orthorhombic Y<sub>3</sub>Ni<sub>4</sub>Ga<sub>4</sub> (Immm, no. 71) / r2SCAN / orbital-resolved DOS at E<sub>F</sub> for Y 4d (eV⁻¹ per Y atom): 0.68 / orbital-resolved DOS at E<sub>F</sub> for Ni 3d (eV⁻¹ per Ni atom): 0.52 / orbital-resolved DOS at E<sub>F</sub> for Ga 4s (eV⁻¹ per Ga atom): 0.031 / orbital-resolved DOS at E<sub>F</sub> for Ga 4p (eV⁻¹ per Ga atom): 0.47